Q: What does DFT-PBEsol give for La2Y2PSbBi2 in P2/m (-2.4% biaxial strain in the (100) plane)?
A: The mean atomic volume is 29.4 Å³/atom.

Task: estimate the PBEsol+DMFT result for La2Ru2GeSi in P4mm, no. 99 (at p = 8 GPa).
Answer: highest long-lived on-site d-electron moment in the paramagnetic (PM) phase 0.073 μ_B, largest equal-time local magnetic moment of any d shell 1.457 μ_B and quasiparticle mass enhancement 1/Z 1.049

Task: estimate the SevenNet-l3i5 (machine-learned potential) result for PtAu5 in Cmmm, no. 65 (-1.2% biaxial strain parallel to (100)).
Answer: strain-induced change in total energy 1.338 meV/atom and average in-plane normal stress (+ tensile, − compressive) -1.099 GPa

Q: What does vdW-DF3-opt1 give for InGa in P-6m2, no. 187?
A: The mean atomic volume is 22.6 Å³/atom.

Task: estimate the hybrid DFT (HSE06) result for MgAl2O4 spinel in Fd-3m (+1.2% uniaxial strain along [111]).
Answer: calculated E_g^dir 7.075 eV

Q: What does optB86b-vdW give for CsCl-type TiCu (in the TiRu lattice) (remark: without LO-TO splitting)?
A: The ω_max(Γ) is 202 cm⁻¹.

Q: What does PET-OMat-S (machine-learned potential) give for Ta2VMoGa2 in P-4m2, no. 115 (in the Hf2VMoGa2 lattice)?
A: The min. optical phonon freq. at Γ (imag. as negative) is 56.70 cm⁻¹.

Q: What does r2SCAN+SOC give for RbMg4P2Bi in R-3m, no. 166?
A: The CBM effective mass is 0.15 m_0.

Task: estimate the r2SCAN+SOC result for Rb2ThAu2Se4 in C2/m, no. 12.
Answer: formation energy -1.21 eV per atom

Q: What does r2SCAN+D3(BJ) give for GeC in P42/mnm, no. 136?
A: The average electronic part of the relative permittivity is 7.356, the mean long-wavelength refractive index is 2.712 and the birefringence Δn (n_e − n_o) is -0.076.

Task: estimate the optB88-vdW result for Ga2SSe2 in Imm2, no. 44.
Answer: mean atomic volume 24.4 Å³/atom

Q: What does DFT (LDA) give for MgMoNi2C in P4/mmm, no. 123?
A: The magnetic moment per atom is 0.23 Bohr magnetons per atom.

Q: What does GFN1-xTB (tight binding) give for Sn2GeSi in R3m, no. 160?
A: The elastic constant C44 is 18.28 GPa, the Poisson's ratio (Hill) is 0.358, the empirically predicted hardness H_V is 3.097 GPa, the aggregate compressional wave velocity V_P is 4.295 km s⁻¹, the transverse wave speed c_T in a polycrystalline solid is 2.019 km s⁻¹ and the Debye characteristic temperature from elastic data is 223.1 K.

Task: estimate the SG4 result for W3Si2Ge4 in C2, no. 5.
Answer: mean atomic volume 14.4 Å³/atom

Q: What does hybrid DFT (HSE06) give for NbWMo4 in Cmmm?
A: The mean atomic volume is 15.8 Å³/atom.

Q: What does PBE0 give for Al4SeS5 in P1, no. 1?
A: The G_VRH is 23.93 GPa, the E_VRH is 57.53 GPa, the highest zone-center phonon frequency of the computed cell is 509.6 cm⁻¹, the E_mix (ref. Al2Se3 and Al2S3, both Cc) is 1.254 meV/atom, the Poisson's ratio (Hill) is 0.202 and the aggregate compressional wave velocity V_P is 5.026 km s⁻¹.